r²SCAN gives an O atom (bonded to 1 Ga and 3 Zn; 2.65 Å from the defect) at interstitial H (charge -1; as H on metal; nearest metals Zn at 1.7 Å, Zn at 1.7 Å, Ga at 2.6 Å, Ga at 3.0 Å and Zn at 3.6 Å) in amorphous mixed oxide of indium, gallium and zinc in the atomic proportions 1:3:2 (remark: not checked against measurements; a learned potential made the glass; usually not the lowest form at this charge; without the cell's charged background, about 0.2 eV higher per unit of positive charge; with the core hole its sign may differ) an initial-state O 1s core-level binding energy shift relative to the O average in the defect-free film of -0.64 eV and an initial-state contribution to the O 1s binding energy shift, referenced to the same atom with no defect present of -0.29 eV. r²SCAN predicts that the point defect Ba_Sr in Aurivillius-phase strontium bismuth tantalum oxide (Cmc2₁) has a net atomic charge of Ba from Bader analysis, defect charge state 0 of 1.56 e. r²SCAN gives an O atom (bonded to 2 In and 1 Ga; 3.04 Å from the defect) at an O vacancy holding two H (charge +2; as one H on metal and a hydroxyl; the missing O was bonded to 1 In and 2 Ga; nearest metals Ga at 1.9 Å, In at 1.9 Å, Ga at 3.1 Å, Ga at 3.2 Å and Ga at 3.6 Å) in amorphous In-Ga-Zn oxide (In:Ga:Zn = 2:3:1) (remark: such values missed their lab check; a learned potential made the glass; includes a lasting rearrangement of the glass) a ¹⁷O quadrupole coupling C_Q (eQV_zz/h) of 4.56 MHz and an EFG asymmetry parameter η of 0.50. HSE06 on r2SCAN geometries gives an In atom (with a share of the trapped electrons; neighbours O at 2.14, 2.17, 2.21 and 2.37 Å; nearest metal Ga at 2.63 Å; 2.1 Å from the defect) at an O vacancy holding one H (charge -1; as H on metal; the missing O was bonded to 2 In, 1 Ga and 1 Zn; nearest metals Ga at 1.6 Å, In at 2.1 Å, In at 2.2 Å, Zn at 2.9 Å and Zn at 3.0 Å) in amorphous mixed oxide of indium, gallium and zinc in the atomic proportions 3:2:1 (remark: such values missed their lab check, which had only other elements; a learned potential made the glass; it may ionize in a larger cell; metals trap two of the electrons, and in HSE06 such forms are almost never as stable as charge +1) a ¹¹⁵In NQCC (C_Q) of -323 MHz and an EFG asymmetry parameter η of 0.42. PBEsol on HSE06 geometries gives the point defect Bi_Hf in hafnon (hafnium(IV) silicate) (charge 0, spin 1/2, about D2d symmetry, nucleus: O with 1 Si at 1.62 Å and 2 Hf at 2.09 to 2.29 Å, 4.57 Å from the atom with the most spin, mean of 4 alike) a ¹⁷O Fermi contact term of -5.42 MHz, an anisotropic ¹⁷O hyperfine coupling constant b (A∥ = a + 2b) of -3.23 MHz and a net spin within the atom's Voronoi cell of 0.019 electrons. r2SCAN-D4//ωB97X-D3(BJ) gives the gas-phase ligand exchange B(CH2CH3)2(CH3) + Zn(C2H5)2 → B(CH2CH3)3 + Zn(C2H5)(CH3) (remark: not checked against measurements) an enthalpy of the singlet transition state for step 2 of 2 relative to the separated reactants at 298 K of 0.4 kJ/mol. LAK on r2SCAN geometries gives a Zn atom (bonded to 3 O; to 4 O without the defect; 2.82 Å from the defect) at an O vacancy with one H 3.7 Å away (charge -1; as H on metal; the missing O was bonded to 4 Zn; the metals nearest to the vacant site are Zn at 1.3 Å, Zn at 1.7 Å, Zn at 1.7 Å, Zn at 2.8 Å and In at 3.3 Å) in amorphous ternary oxide containing indium and zinc in a mole ratio of 1 to 3 (remark: such values missed their lab check; a learned potential made the glass; it may ionize in a larger cell; metals trap two of the electrons, and in HSE06 such forms are almost never as stable as charge +1; includes a lasting rearrangement of the glass) a ⁶⁷Zn NMR quadrupolar coupling parameter C_Q of 53.8 MHz. HSE06 on r2SCAN geometries gives a Ga atom (bonded to 4 O; 3.01 Å from the defect) at an O vacancy with one H 2.5 Å away (charge -1; as H on metal; the missing O was bonded to 4 In; the metals nearest to the vacant site are In at 1.9 Å, In at 2.0 Å, In at 2.5 Å, In at 2.7 Å and Ga at 3.6 Å) in reduced-density amorphous InGaZnO₄ (ρ = 5.53 g cm⁻³) (remark: such values missed their lab check; a learned potential made the glass; metals trap two of the electrons, and in HSE06 such forms are almost never as stable as charge +1; includes a lasting rearrangement of the glass) a NQCC C_Q for Ga-71 of 12.1 MHz. r2SCAN with half a core hole predicts that an O atom (neighbours Ga at 1.82 Å (which has 4 O), Ga at 1.90 Å (5 O), Ga at 1.92 Å (5 O)) in amorphous ternary oxide containing indium and gallium in a mole ratio of 1 to 5 (melt-quench model no. 8, without defects, 1 eV smearing, energy calibration from the experimental ZnO peak position) (remark: such values missed their lab check; a learned potential made the glass) has an O K-edge XANES onset energy at σ = 0.25 Mb of 532.83 eV, an intensity-weighted mean energy of the O K-edge absorption (528–548 eV) of 539.73 eV, an energy position of peak 1 of 2 in the O K-edge X-ray absorption near-edge structure of 534.7 eV and an energy of the 2nd of 2 peaks in the O K-edge XANES of 538.7 eV. ωB97M-V//ωB97X-D3(BJ) predicts that gaseous NbF5(NCMe) (name: (acetonitrile)pentafluoroniobium) has a F 2p character of the vertically ionized orbital of 66 %, a N 2p character of the vertically ionized orbital of 17 %, a C 2p character of the vertically ionized orbital of 13 % and a r_rms of the orbital vacated on vertical ionisation of 2.2 Å. LDA gives the polar Pca2₁ phase of HfO₂ with 6.25 cat.% Y and compensating vacancies on 1.56% of O sites ((001)-oriented film at +2% epitaxial strain, biaxial, one Hf₃₀Y₂O₆₃ special quasirandom structure, uniform switching in which polar layers become spacers and vice versa) (remark: not checked against measurements) an E_reversed − E_initial (dopants fixed in place) of 11.6 meV per formula unit and a half of the polarisation reversal 2P_s along the c-axis of 46.0 μC/cm². PBEsol + Landauer transport gives Sc impurity at the Σ17 (410)/[001] symmetric tilt boundary of fcc Cu (solute in place of Cu, solute density per area 1.26 nm⁻²) (remark: the same calculation in r2SCAN missed its lab check on pure metals' clean boundaries; may not be converged) a solute-induced increase in specific grain boundary resistance of 0.079 fΩ m², a specific resistance of 0.207 fΩ m², a mean electron reflection probability of 19.1 % and a G/A (Landauer) of 0.9210 ×10¹⁵ S/m². r²SCAN predicts that an O atom (bonded to 3 In and 1 Zn; 3.34 Å from the defect) at an O vacancy (charge 0; the missing O was bonded to 3 In; nearest metals In at 1.9 Å, In at 2.0 Å, In at 2.5 Å, Zn at 3.0 Å and Zn at 3.1 Å) in amorphous ternary oxide containing indium and zinc in a mole ratio of 2 to 1 (remark: such values missed their lab check; a learned potential made the glass) has a ¹⁷O quadrupole coupling C_Q (eQV_zz/h) of 3.41 MHz and an EFG asymmetry parameter η of 0.59. HSE gives the V_Be–Li_Be complex in wurtzite beryllium monoxide (P6₃mc) (most stable configuration of each charge state) (remark: the pair may not be bound; not checked against measurements) a (−2/−1) defect level above the top of the valence band of 2.43 eV, a pressure coefficient of the (-1/-2) charge transition level with respect to the valence band edge of 9 meV/GPa and a pressure coefficient of the energy separation from the (-1/-2) level up to the CBM of 41 meV/GPa. HSE06-D3(BJ)//r2SCAN+rVV10 gives the etch step (*N)ZrF3 + HF(g) + H2O(g) → *NH + H2O(g) + ZrF4(g) (HF breaking the last Zr-N back bond, with H2O as the proton's relay; once the site has reacted with 2 HF; Zr in place of the reacting Si atom; the site also has a dative bond to *NH2) on (0001) surface of β-Si₃N₄ terminated by NH₂ (6.0 nm⁻²) and NH (6.0 nm⁻²) (1.50 nm² supercell) a calculated thin-slab energy gap before the reaction step, taking surface states into account of 4.67 eV, a slab valence band maximum (VBM) including surface states, relative to vacuum, before reaction of -5.69 eV, an E_LUMO − E_vac of the slab before reaction of -1.01 eV, a calculated electronic band gap of the thin slab model at the end of the step, including surface states, with any evolved gas removed of 4.17 eV, a vacuum-referenced energy of the slab's highest occupied state after reaction and desorption of any volatile product of -4.90 eV and a vacuum-referenced energy of the slab's lowest unoccupied state after reaction and desorption of any volatile product of -0.73 eV. RPBE on r2SCAN geometries predicts that one impact of a neutral 25 eV Ar atom on H-terminated Si(111) with 5.2 H per nm² replaced by Cl (incident at 0° to the surface normal, trajectory 1.16 Å from Cl (height 2.0 Å above the top) and 1.16 Å from Si (depth 0.1 Å below the top), 0 K slab, snapshot at peak projectile force) (remark: not checked against measurements; one trajectory, not a mean) has a potential energy referenced to the undisturbed surface and a distant projectile of 8.21 eV. HSE06 on r2SCAN geometries gives an O vacancy with one H 2.5 Å away (charge 0; as H on metal; the missing O was bonded to 1 Ga and 2 Zn; the metals nearest to the vacant site are Ga at 1.6 Å, Zn at 1.7 Å, Zn at 2.3 Å, Ga at 3.2 Å and Ga at 3.4 Å) in amorphous ternary oxide containing gallium and zinc in a mole ratio of 1 to 1 (remark: not checked against measurements; a learned potential made the glass; this form is never the stable one in HSE06) a standard deviation σ of the entire In, Ga and H hyperfine pattern in ESR of 28.2 mT, an rms EPR linewidth ΔB_rms (whole pattern, In, Ga and H hyperfine structure, top-contributing nucleus left out) of 2.9 mT and an unpaired-spin participation ratio relative to the cell size (about 160 atoms) of 0.037. rev-vdW-DF2//r2SCAN+rVV10 gives the ligand transfer F* + SiHCl(CH3)2 → Cl* + SiHF(CH3)2, which hands Cl to a top Zn atom (originally bonded to 4 F and 1 O) on fluorinated wurtzite ZnO(101̄0) with 11.9 F/nm² (surface unit cell of 1.34 nm²) (remark: not checked against measurements; the surface is metastable, as it has a lower form) an energy of the most strongly bound state found relative to the separated reactants of -1.39 eV and a reaction energy from the most stable bound state found to the separated products of 0.51 eV. harmonic transition-state theory on rev-vdW-DF2 gives the reaction Co(acac)2* → Co(CH3C(O)CHC(CH2)O)(acac)* + H* on Si-terminated CoSi2(111) precovered with 16.1 Si per nm² (1.49 nm² cell, acac: acetylacetonate) (remark: this method missed its lab check on clean surfaces' barriers; may be too fast, as any rise to the separated fragments isn't counted) a log10(kf/s⁻¹) at 200 °C of 2.6, a log10(kf/s⁻¹) at 300 °C of 4.2, a log10(kf/s⁻¹) at 400 °C of 5.4 and a reactive sticking coefficient at 300 °C (log10) of 0.0. HISS + transition-state theory with a kT/h prefactor predicts that an O vacancy near the interface of SiO2 on Si0.5Ge0.5(001) strained to Si (0.9 Å into the Si0.5Ge0.5 from interface 1, total charge 0, reaction: Si-Si + HF → Si-F + H-Si) (remark: one path at one site in one model; the reactants have a lower arrangement; not checked against measurements) has a log10 of the ZPE-corrected forward rate constant in s⁻¹ at 125 °C of 3.0 and a log10 of the ZPE-corrected forward rate constant in s⁻¹ at 400 °C of 7.3. binary-encounter-Bethe (BEB) theory on Hartree-Fock orbitals with an ωB97M-V threshold predicts that gaseous Co(MeCp)(C4H6) (name: (butadiene)(methylcyclopentadienyl)cobalt) (remark: not checked against measurements; its ionization threshold is unsure) has a peak electron-impact TICS of 25.2 Å² and an electron energy at which the ionization cross section peaks of 83 eV. HSE gives an O vacancy with 2 N in place of 2 O beside it near the interface of amorphous Al2O3 on β-Ga2O3(-201) (β-Ga₂O₃, 1.1 Å from interface 1) (remark: one site in one model; shallow levels aren't counted; involves a charge at which two N have bonded as N2 or its anion; the defect moves or rebonds away from this site; includes a wider rearrangement of the stack; a broken-symmetry spin state) a stable charge state q for EF at valence-band maximum of β-Ga₂O₃ of 6 e and a stable defect charge with Fermi energy at the conduction band bottom of β-Ga₂O₃ of -2 e. rev-vdW-DF2 predicts that atomic N adsorbed on Co(0001), with a full layer of H in fcc hollows (coverage 1.19 per nm²) (remark: not checked against measurements; at best metastable, as a reacted form is lower in r2SCAN+rVV10) has a binding energy to the surface (negative if bound) of -4.18 eV and an E(adsorbate/surface) − E(surface) − ½E(N₂) of 0.98 eV. r2SCAN ΔSCF on r2SCAN+rVV10 geometries predicts that a C atom (in C4H12NSi; bonded to 2 H, N and C; one of 2 alike) of the adsorbed product of the step O-H* + SiH2(NEt2)2 → O-SiH2(NEt2)* + HNEt2 on hydroxylated bixbyite In₂O₃(111) surface with 3.4 bridging OH groups per nm² (coverage 0.56 × 10¹⁴ cm⁻²) (remark: its lab check passed, but had no case like this; the product may have lower forms) has a C 1s core-level binding energy (CLBE, from the surface's pre-adsorption vacuum level, aligned to one measured peak) of 289.99 eV. PBE0-D3(BJ)/SMD//B3LYP-D4 gives hydrolytic cleavage of the titanium–oxygen bond of the TiO₂ model compound Ti(OH)₃-OTi(OH)₃ by H2O in an aqueous medium (microsolvated by 2 additional waters, hydrolysis in pure water) (remark: this method missed its lab check; the change with temperature is unreliable; the metal has fewer neighbors than in many solids, so may react far more easily than its film; the metal may hold too few waters; ωB97M-V's barriers on metals are below measured ones; forms with a further bridge, which can be much lower, were left out) a base-10 logarithm of the per-bond Eyring rate (s⁻¹) in neat water at 80 °C of 3.6 and a base-10 logarithm of the per-bond Eyring rate (s⁻¹) in neat water at 160 °C of 3.6. RPBE ΔSCF on r2SCAN+rVV10 geometries gives a C atom (bonded to 4 C; C-C 1.52 to 1.54 Å) of intact adsorbed 2,2,6,6-tetramethyl-3,5-heptanedione (enol) on bare Ru(0001) (coverage 0.63 per nm²) (remark: not checked against measurements) a core-level C 1s binding-energy shift (relative to C bonded to 4 C in gaseous Hthd, 1.51, 1.53, 1.54 and 1.54 Å from its heavy neighbours, after adding the adsorbate-free surface's work function) of -0.79 eV. r²SCAN predicts that an In atom (bonded to 6 O; 2.70 Å from the defect) at interstitial H (charge +1; as a hydroxyl; nearest metals Zn at 2.4 Å, Zn at 2.4 Å, Zn at 2.5 Å, In at 2.7 Å and Zn at 2.7 Å) in amorphous ternary oxide containing indium and zinc in a mole ratio of 1 to 5 (remark: such values missed their lab check, which had only other elements; a learned potential made the glass) has a ¹¹⁵In NQCC (C_Q) of 199 MHz and an EFG asymmetry parameter η of 0.41. RPBE gives an isolated P adatom on the bare ZrN(100) surface (remark: the same calculation in r2SCAN+rVV10 missed its lab check on barriers; the program warned about an electronic state) an adatom migration barrier for hopping in the most favorable direction of 1.190 eV. DD-RSH-CAM gives H on Te's site in zinc-blende CdTe (F-43m) a nearest-neighbour H–Cd distance, charge state +1 of 1.97 Å, an off-center distance of the H dopant, charge state +1 of 0.98 Å, a nearest-neighbour H–Cd distance, charge state -1 of 1.89 Å and an off-center distance of the H dopant, charge state -1 of 1.47 Å. r2SCAN ΔSCF on HSE06 geometries predicts that an N atom (bonded to 3 Si at 1.71 to 1.80 Å; 0.0 Å from the defect's centre; 3.2 Å into the amorphous Si3N4 from the interface at the Ga face (0001) of GaN) at an N dangling bond (backed by two Si) (charge -1; 3.2 Å into the amorphous Si3N4 from the interface at the Ga face (0001) of GaN) in a stack of Si₃N₄/GaN (polar faces) (remark: atoms' shifts narrowly missed their lab check; one small model of the interface; the defect has rebonded away from its first site; includes this model's interface dipole) has a N 1s core-level shift relative to the mean binding energy inside defect-free GaN of -0.65 eV. LDA predicts that antipolar o-Hf₀.₅Zr₀.₅O₂ (Pbca) with 3.12% Be cation substitution compensated by 1.56% vacancies on the O sublattice (in-plane cell vectors of the polar phase's (111) plane scaled by +2% biaxial strain, own orientation of lowest energy, one special quasi-random Zr₁₆Hf₁₅BeO₆₃ cell) (remark: not checked against measurements) has an energy relative to the polar o-phase (Pca2_1) film of 9.3 meV per formula unit. r2SCAN ΔSCF gives a random atom in amorphous ternary oxide containing gallium and zinc in a mole ratio of 2 to 1 (defect-free) (remark: not checked against measurements; a learned potential made the glass) an O 1s core-level shift (CLS) from the mean O 1s BE of the defect-free film, maximum across 64 sites of 0.75 eV, a site-to-site variation (1σ) in the O 1s core-level shift across 64 sites of 0.45 eV, an O 1s core-level shift (CLS) from the mean O 1s binding energy of the defect-free film, averaged over the 30 sites with 2 Ga and 1 Zn nearest neighbours of 0.01 eV, an O 1s core-level shift (CLS) from the mean O 1s binding energy of the defect-free film, averaged over the 4 sites with 2 Ga and 2 Zn nearest neighbours of 0.08 eV, an O 1s XPS binding-energy shift from the element's average in the defect-free film (mean over the 18 sites 3-fold coordinated by Ga) of 0.43 eV and an O 1s core-level shift (CLS) from the mean O 1s binding energy of the defect-free film, averaged over the 7 sites with 1 Ga and 2 Zn nearest neighbours of -0.67 eV.